First-principles data

| crystal | symmetry | method | E(VB) − E(VB−1) in the spin channel of the valence-band maximum [eV] |
|---|---|---|---|
| Os2La3O10 | C2/m | r2SCAN | 0.12 |
| U2O2Cl5 | Cmmm | r2SCAN+U | 0.81 |
| MnRb2TeO6 | P-31c | r2SCAN+U | 0.00 |
| BaSr2IrO5 | Immm | r2SCAN | 0.02 |
| Ba6Mn5O15 | R32 | r2SCAN+U | 0.00 |
| CrCuF5 | C2/m | r2SCAN+U | 0.03 |
| Ti2CrSr3O9 | C2/m | r2SCAN+U | 0.00 |
| NbCoBaO5 | C2/c | r2SCAN+U | 0.00 |